DFT results

Al2GaAs2P (space group Cm) was studied in AM05 (remark: doubtful: it includes the strain energy of another functional's geometry), where its formation energy from the elements equals -0.40 eV atom⁻¹. A (10-10)-oriented film of PtTe (t ≈ 7 Å, outermost Te atoms replaced with S) was studied in PBE, where its work function Φ equals 5.62 eV. Within PBE, the (0001) surface of Mo3TlTe3 (space group P63/m) (9.2 Å film) is found to have an E_vac − E_CBM of 4.28 eV. Si-site As (next to 4 Pd and 2 Pt) in PdPtSi2 (space group P4mm) (substitution level 1/16) was studied in r2SCAN, where its density of states within about 0.4 eV of the Fermi energy equals 0.246 states/eV per atom. the ordered Si0.5Ge0.5(10-10) surface (space group P63mc) (hydrogen-terminated film, 6.8 Å thick) was studied in PBEsol, where its ionization energy equals 4.54 eV. Al2NP (space group P3m1) was studied in AM05, where its computed energy separation between the highest filled and lowest empty states equals 0.000 eV. Fe7NiN2 (space group P4/mmm) was studied in PBE, where its density of states within about 0.4 eV of the Fermi energy equals 0.986 states/eV per atom, its spin polarization near the Fermi level equals -48.36 % and its largest local magnetic moment (spin contribution) equals 2.964 μ_B. ScBi2SbSe2Te4 (space group Pm) was studied in PBE+D3(BJ), where its formation energy from the elements equals -0.48 eV atom⁻¹.